[HSE06] 4H-silicon carbide, substitutional Cu impurity at the Si site, 4H polytype, charge 0, spin 3/2, on the hexagonal site of Si, about C3v symmetry, nucleus: C with 3 Si at 1.86 Å and 1 Cu at 2.02 Å, 2.02 Å from the atom with the most spin: principal ¹³C hyperfine value (smallest in size) = 11.4 MHz, principal ¹³C hyperfine value (middle in size) = 11.4 MHz, principal ¹³C hyperfine value (largest in size) = 45.7 MHz, core-polarization part of the isotropic ¹³C hyperfine coupling = -14.5 MHz